First-principles data

When Li3PSSe3 in Cm is calculated with GGA-PBEsol (remark: without LO-TO splitting), the highest zone-center phonon is 509 cm-1.
When YNi₄GaAl₂ in No. 166 is calculated with vdW-DF2, the formation energy is -0.51 eV/atom.
When Co2CuAl4 in C2/m is calculated with GGA-PBEsol, the formation energy is -0.17 eV/atom.
We ran MACE-MPA-0 (machine-learned potential) on MoRu5Si4 in P4/mmm and found that its shear modulus (Hill average) is 130.1 GPa, its Young's modulus (Hill average) is 341.9 GPa, its elastic constant C11 is 536.5 GPa, its elastic constant C12 is 174.6 GPa, its elastic constant C13 is 209.8 GPa and its elastic constant C33 is 502.1 GPa.
When Ta₃GeN in No. 63 is calculated with GGA-PBEsol, the density of states within about 0.2 eV of the Fermi level is 0.439 states/eV per atom.
When CdHgS₂ in No. 33 (ε_biax = +1.5% in the (001) plane) is calculated with HSE, the electron effective mass is 0.12 m_e.
When In4AlP4Sb in Imm2 is calculated with MGGAC, the median energy of the optical transitions is 4.819 eV.
When Ru₄NiCu₃Al₈ in No. 38 (ε_biax = -0.5% in the (010) plane) is calculated with r²SCAN, the computed band gap is 0.00 eV.
When PdTeO₃ in No. 11 (ε_biax = +2% in the (001) plane) is calculated with GW (G₀W₀@r2SCAN), the computed band gap is 2.04 eV.
When AlB₂N₃ in No. 164 is calculated with r2SCAN+D3(BJ), the volume is 11.0 Å³/atom.
We ran DFT-LDA on ZrScGa₄ in No. 191 (remark: doubtful: it includes the strain energy of another functional's geometry) and found that its formation energy is -0.58 eV/atom.
When Ru6Ag6CuNi3 in Fmm2 (+2.25% shear strain between [001] and [100]) is calculated with r2SCAN+SOC, the density of states within about 0.4 eV of the Fermi level is 0.973 states/eV per atom.